Simulation summary

With DFT-r2SCAN, we obtain for the neutral point defect V_{Pd} (site 4 of 4) in triclinic MgPt2Pd8 [No. 2] (33 atoms/cell) an electronic DOS in a window of about ±0.4 eV centered on the Fermi energy of 1.219 states/eV per atom.

Calculations on monoclinic FeSeS [No. 14] with DFT-PBEsol yield a bulk modulus K of 154 GPa.